When a neutral aluminum antisite on the carbon site in Ti8AlC4 in C2/m, monoclinic (vs. pure elements, 26 atoms/cell) is calculated with r2SCAN+D3(BJ) (remark: doubtful: it includes the strain energy of another functional's geometry), the E_form is 5.46 eV.
When a neutral palladium monovacancy in TaPd in P4/mmm, tetragonal (32-atom cell, Ta-rich growth conditions) is calculated with PBEsol, the E_form is 2.61 eV.
We ran HSE06 on a neutral tungsten monovacancy in Ca2CoWO6 in P21/c, monoclinic (vs. pure elements, 40 atoms/cell) (remark: doubtful: it includes the strain energy of another functional's geometry) and found that its E_form is 11.61 eV.
When a neutral P vacancy (site 1 of 3) in In2PSb in P3m1 (36-atom cell, from the pure elements) is calculated with r²SCAN (remark: doubtful: it includes the strain energy of another functional's geometry), the E_form is 2.23 eV.
We ran PBEsol on a neutral Sn vacancy (site 1 of 2) in PbSnO3 in C2/c (40-atom cell, from the pure elements) and found that its E_form is 6.00 eV.
When a neutral hafnium monovacancy (site 3 of 4) in Hf4Zr4C7N in Cm, monoclinic (vs. pure elements, 48 atoms/cell) is calculated with HSE06 (remark: doubtful: it includes the strain energy of another functional's geometry), the E_form is 10.96 eV.
We ran r2SCAN+D3(BJ)-ATM+SOC on a neutral phosphorus monovacancy in Ga2PBi in I-42d, tetragonal (vs. pure elements, 32 atoms/cell) (remark: doubtful: it includes the strain energy of another functional's geometry) and found that its E_form is 3.04 eV.
When a neutral antimony self-interstitial in Ga6AlAs6Sb in R3m, rhombohedral (vs. pure elements, 42 atoms/cell) is calculated with PBEsol, the E_form is 3.20 eV.
When a neutral lithium monovacancy (site 2 of 3) in Li7NbO6 in R3, rhombohedral (vs. pure elements, 28 atoms/cell) is calculated with r²SCAN, the E_form is 4.05 eV.
When a neutral sodium monovacancy (site 2 of 2) in Na2CdSnCl6 in R3, rhombohedral (vs. pure elements, 40 atoms/cell) is calculated with HSE06 (remark: doubtful: it includes the strain energy of another functional's geometry), the E_form is 4.17 eV.
When a neutral tungsten monovacancy in TaWS2Se2 in R3m, rhombohedral (vs. pure elements, 24 atoms/cell) is calculated with optB88-vdW (remark: doubtful: it includes the strain energy of another functional's geometry), the E_form is 4.80 eV.
When a neutral interstitial helium atom in CrMnSb2O8 in Cmmm, orthorhombic (vs. pure elements, 24 atoms/cell) is calculated with PBEsol (remark: not the ground state), the E_form is 1.70 eV.
When a neutral Y vacancy in CaYNi2As2 in P63/mmc (36-atom cell, from the pure elements) is calculated with mBEEF (remark: doubtful: it includes the strain energy of another functional's geometry), the E_form is 4.99 eV.
When a neutral sulfur self-interstitial in HgZnS2 in Pm, monoclinic (vs. pure elements, 24 atoms/cell) is calculated with PBEsol, the E_form is 1.65 eV.
When a neutral bismuth monovacancy in Ti4CuBi2 in C2/c, monoclinic (vs. pure elements, 28 atoms/cell) is calculated with r2SCAN+rVV10, the E_form is 3.25 eV.
When a neutral sulfur monovacancy (next to 1 Pb and 2 Sn) in PbSnSSe in Pm, monoclinic (vs. pure elements, 32 atoms/cell) is calculated with r2SCAN+rVV10+SOC (remark: doubtful: it includes the strain energy of another functional's geometry), the E_form is 2.51 eV.